Crystal  System  Theory  Remark  Result
amorphous In-Zn oxide (In:Zn = 2:1)  In atom (bonded to 6 O at 2.08 to 2.32 Å), defect-free, quenched sample 5  r2SCAN with semicore states  such values missed their lab check, which had only other elements; a learned potential made the glass  C_Q(¹¹⁵In) -202 MHz
indium zinc oxide (amorphous, 5 In per 1 Zn)  In atom (bonded to 5 O; 3.42 Å from the defect) at an O vacancy (charge +2; the missing O was bonded to 3 In and 1 Zn; nearest metals Zn at 2.1 Å, In at 2.4 Å, In at 2.5 Å, In at 2.6 Å and In at 3.1 Å)  DFT-r2SCAN  such values missed their lab check, which had only other elements; a learned potential made the glass  C_Q(¹¹⁵In) 283 MHz; quadrupolar asymmetry parameter η$_{Q}$ 0.80
amorphous InGaZnO_x (In/Ga/Zn molar ratio 3/1/1)  In atom (bonded to 6 O; 3.69 Å from the defect) at an O vacancy with one H 2.8 Å away (charge -1; as H on metal; the missing O was bonded to 3 In; the metals nearest to the vacant site are In at 1.6 Å, In at 1.8 Å, In at 2.3 Å, In at 3.2 Å and Ga at 3.6 Å)  LAK on r2SCAN geometries  such values missed their lab check, which had only other elements; a learned potential made the glass; it may ionize in a larger cell; metals trap two of the electrons, and in HSE06 such forms are almost never as stable as charge +1  C_Q(¹¹⁵In) -272 MHz
amorphous InGaZnO_x (In/Ga/Zn molar ratio 10/1/1)  In atom (bonded to 5 O at 2.09 to 2.30 Å), undefected host, quenched structure no. 6  r2SCAN with semicore states  such values missed their lab check, which had only other elements; a learned potential made the glass  C_Q(¹¹⁵In) -287 MHz
indium zinc oxide (amorphous, 1 In per 3 Zn)  In atom (bonded to 5 O; 2.92 Å from the defect) at interstitial H (charge -1; as a hydroxyl; nearest metals Zn at 2.4 Å, Zn at 2.4 Å, Zn at 2.7 Å, Zn at 2.8 Å and Zn at 2.9 Å)  LAK on r2SCAN geometries  such values missed their lab check, which had only other elements; a learned potential made the glass; it may ionize in a larger cell; metals trap two of the electrons, and in HSE06 such forms are almost never as stable as charge +1; includes a lasting rearrangement of the glass  C_Q(¹¹⁵In) 147 MHz
amorphous InGaZnO_x (In/Ga/Zn molar ratio 2/3/1)  In atom (bonded to 6 O; 3.53 Å from the defect) at interstitial H (charge +1; as a hydroxyl; nearest metals Ga at 2.5 Å, Zn at 2.6 Å, Zn at 2.8 Å, In at 2.9 Å and In at 2.9 Å)  HSE06 on r2SCAN geometries  such values missed their lab check, which had only other elements; a learned potential made the glass  C_Q(¹¹⁵In) -289 MHz
indium gallium oxide (amorphous, 3 In per 1 Ga)  In atom (bonded to 6 O at 2.12 to 2.52 Å), undefected host, quenched structure no. 8  r2SCAN with semicore states  such values missed their lab check, which had only other elements; a learned potential made the glass  C_Q(¹¹⁵In) 288 MHz
amorphous In-Ga oxide (In:Ga = 1:2)  In atom (bonded to 5 O; to 6 O without the defect; 2.72 Å from the defect) at interstitial H (charge -1; as H on metal; nearest metals In at 1.8 Å, Ga at 1.9 Å, Ga at 2.6 Å, In at 2.7 Å and Ga at 3.2 Å)  LAK on r2SCAN geometries  such values missed their lab check, which had only other elements; a learned potential made the glass; usually not the lowest form at this charge  C_Q(¹¹⁵In) 257 MHz
indium gallium oxide (amorphous, 2 In per 1 Ga)  In atom (bonded to 4 O and 1 H; to 6 O without the defect; 1.95 Å from the defect) at an O vacancy holding two H (charge 0; as two H on metals; the missing O was bonded to 2 In and 1 Ga; nearest metals Ga at 1.9 Å, In at 2.0 Å, In at 2.1 Å, In at 3.4 Å and In at 3.8 Å)  LAK on r2SCAN geometries  such values missed their lab check, which had only other elements; a learned potential made the glass; the structure isn't a minimum in HSE06; includes a lasting rearrangement of the glass  C_Q(¹¹⁵In) -272 MHz
non-crystalline In$_{2}$O$_{3}$  In atom (bonded to 6 O at 2.14 to 2.19 Å), undefected host, quenched structure no. 7  r2SCAN with semicore states  such values missed their lab check, which had only other elements; a learned potential made the glass  C_Q(¹¹⁵In) 84 MHz
amorphous InGaZnO_x (In/Ga/Zn molar ratio 2/1/1)  In atom (bonded to 6 O; 3.85 Å from the defect) at an O vacancy holding two H (charge 0; as two H on metals; the missing O was bonded to 1 In, 2 Ga and 1 Zn; nearest metals Ga at 1.7 Å, Zn at 1.8 Å, In at 2.2 Å, Ga at 3.1 Å and In at 3.7 Å)  HSE06 on r2SCAN geometries  such values missed their lab check, which had only other elements; a learned potential made the glass  C_Q(¹¹⁵In) 110 MHz
amorphous InGaZnO_x (In/Ga/Zn molar ratio 1/3/6)  In atom (bonded to 5 O; 3.14 Å from the defect) at an O vacancy holding two H (charge +2; as one H on metal and a hydroxyl; the missing O was bonded to 3 In and 1 Zn; nearest metals In at 2.2 Å, In at 2.4 Å, Zn at 2.5 Å, In at 3.1 Å and In at 3.2 Å)  HSE06 on r2SCAN geometries  such values missed their lab check, which had only other elements; a learned potential made the glass  C_Q(¹¹⁵In) -198 MHz
amorphous InGaZnO_x (In/Ga/Zn molar ratio 2/1/2)  In atom (bonded to 5 O; 2.54 Å from the defect) at interstitial H (charge -1; as a hydroxyl; nearest metals Zn at 2.4 Å, In at 2.5 Å, Zn at 2.6 Å, Zn at 3.0 Å and In at 3.0 Å)  LAK on r2SCAN geometries  such values missed their lab check, which had only other elements; a learned potential made the glass; it may ionize in a larger cell; metals trap two of the electrons, and in HSE06 such forms are almost never as stable as charge +1; includes a lasting rearrangement of the glass  C_Q(¹¹⁵In) 189 MHz
amorphous In-Ga-Zn oxide (In:Ga:Zn = 3:2:1)  In atom (bonded to 6 O; 3.92 Å from the defect) at interstitial H (charge -1; as H on metal; nearest metals Zn at 1.8 Å, In at 1.8 Å, In at 2.7 Å, Zn at 3.3 Å and Zn at 3.3 Å)  HSE06 on r2SCAN geometries  such values missed their lab check, which had only other elements; a learned potential made the glass; usually not the lowest form at this charge  C_Q(¹¹⁵In) -335 MHz
amorphous In-Ga-Zn oxide (In:Ga:Zn = 5:1:6)  In atom (bonded to 6 O; 2.65 Å from the defect) at interstitial H (charge +1; as a hydroxyl; nearest metals In at 2.6 Å, Zn at 2.7 Å, In at 2.8 Å, In at 2.8 Å and Ga at 2.9 Å)  LAK on r2SCAN geometries  such values missed their lab check, which had only other elements; a learned potential made the glass  C_Q(¹¹⁵In) -319 MHz
indium gallium oxide (amorphous, 1 In per 1 Ga)  In atom (bonded to 5 O; 3.55 Å from the defect) at an O vacancy (charge +2; the missing O was bonded to 3 Ga; nearest metals Ga at 2.0 Å, Ga at 2.2 Å, Ga at 2.3 Å, Ga at 3.2 Å and In at 3.5 Å)  DFT-r2SCAN  such values missed their lab check, which had only other elements; a learned potential made the glass  C_Q(¹¹⁵In) 252 MHz; quadrupolar asymmetry parameter η$_{Q}$ 0.75
amorphous In-Zn oxide (In:Zn = 1:2)  In atom (bonded to 6 O; 2.82 Å from the defect) at interstitial H (charge -1; as a hydroxyl; nearest metals Zn at 2.3 Å, Zn at 2.4 Å, In at 2.8 Å, Zn at 3.0 Å and In at 3.0 Å)  DFT-r2SCAN  such values missed their lab check, which had only other elements; a learned potential made the glass; it may ionize in a larger cell; metals trap two of the electrons, and in HSE06 such forms are almost never as stable as charge +1  C_Q(¹¹⁵In) 188 MHz; quadrupolar asymmetry parameter η$_{Q}$ 0.84
amorphous In-Zn oxide (In:Zn = 1:1)  In atom (bonded to 5 O; 3.60 Å from the defect) at interstitial H (charge -1; as H on metal; nearest metals Zn at 1.6 Å, In at 2.0 Å, In at 2.7 Å, Zn at 2.7 Å and Zn at 2.8 Å)  LAK on r2SCAN geometries  such values missed their lab check, which had only other elements; a learned potential made the glass; usually not the lowest form at this charge; includes a lasting rearrangement of the glass  C_Q(¹¹⁵In) -212 MHz
amorphous InGaZnO_x (In/Ga/Zn molar ratio 5/1/3)  In atom (bonded to 5 O; 2.83 Å from the defect) at an O vacancy holding one H (charge -1; as H on metal; the missing O was bonded to 2 In and 2 Zn; nearest metals In at 1.7 Å, In at 2.0 Å, Zn at 2.3 Å, Zn at 2.9 Å and Ga at 3.6 Å)  HSE06 on r2SCAN geometries  such values missed their lab check, which had only other elements; a learned potential made the glass; it may ionize in a larger cell; metals trap two of the electrons, and in HSE06 such forms are almost never as stable as charge +1  C_Q(¹¹⁵In) 264 MHz
amorphous InGaZnO_x (In/Ga/Zn molar ratio 4/1/1)  In atom (bonded to 6 O at 2.10 to 2.20 Å), undefected host, quenched structure no. 5  LAK on r2SCAN geometries  such values missed their lab check, which had only other elements; a learned potential made the glass  C_Q(¹¹⁵In) 113 MHz
non-crystalline InGaZnO$_{4}$  In atom (bonded to 5 O; 3.01 Å from the defect) at an O vacancy with one H 2.3 Å away (charge -1; as H on metal; the missing O was bonded to 3 In and 1 Ga; the metals nearest to the vacant site are In at 1.9 Å, In at 1.9 Å, Ga at 2.1 Å, In at 2.6 Å and Ga at 3.6 Å)  DFT-r2SCAN  such values missed their lab check, which had only other elements; a learned potential made the glass; it may ionize in a larger cell; metals trap two of the electrons, and in HSE06 such forms are almost never as stable as charge +1  C_Q(¹¹⁵In) -180 MHz; quadrupolar asymmetry parameter η$_{Q}$ 0.70
amorphous In-Ga-Zn oxide (In:Ga:Zn = 3:1:2)  In atom (bonded to 6 O; 2.48 Å from the defect) at interstitial H (charge -1; as a hydroxyl; nearest metals In at 2.5 Å, In at 2.6 Å, Zn at 2.6 Å, Zn at 2.7 Å and Zn at 2.7 Å)  DFT-r2SCAN  such values missed their lab check, which had only other elements; a learned potential made the glass; metals trap two of the electrons, and in HSE06 such forms are almost never as stable as charge +1; includes a lasting rearrangement of the glass  C_Q(¹¹⁵In) -227 MHz; quadrupolar asymmetry parameter η$_{Q}$ 0.55